DFT results

## baddeleyite (zirconium oxide), C substituting for O adjacent to Ga substituting for Zr, charge 0, spin 1/2, on the O site with 3 Zr at a mean 2.09 Å, about C1 symmetry, nucleus: Zr with 7 O at 2.05 to 2.30 Å and 1 C at 2.76 Å, 2.76 Å from the atom with the most spin
PBEsol on HSE06 geometries results
remark: this charge is never the stable one; the isotropic part is numerically unsure by about 3 MHz; the isotropic part lacks core polarization
isotropic ⁹¹Zr HFCC: 10.2 MHz

## hafnium zirconate (Pc), F substituting for O adjacent to W substituting for Hf, polar orthorhombic phase, Hf and Zr in alternate (001) planes, charge 0, spin 3/2, on the O site with 2 Hf and 1 Zr at a mean 2.11 Å, about C1 symmetry, nucleus: Zr with 7 O at 2.04 to 2.25 Å, 3.35 Å from the atom with the most spin
PBEsol on HSE06 geometries results
remark: hardly checked against measurements for such a metal; the isotropic part is numerically unsure by about 3 MHz; the isotropic part lacks core polarization
isotropic ⁹¹Zr HFCC: -7.27 MHz